DFT results

Formula, Symmetry, Case, Functional, Result
SrAuO2, C2/m, "neutral O vacancy (4-fold site), 24-atom cell", r²SCAN, largest atomic shift in the host crystal 0.496 Å
BaRhSbO6, "P312, trigonal", "Pt replacing Rh, 1 in 6", Hartree-Fock, total spin moment m_s of the cell 11 μB